Formula, Space group, Functional, Remark, Second-order elastic constant C11 [GPa], Second-order elastic constant C12 [GPa], Second-order elastic constant C13 [GPa], Second-order elastic constant C22 [GPa], Second-order elastic constant C23 [GPa], Second-order elastic constant C33 [GPa]
Pd₃PtZn₄, "Pmmm, #47", r2SCAN, elastically unstable, 257, 137, 136, 274, 84.8, 270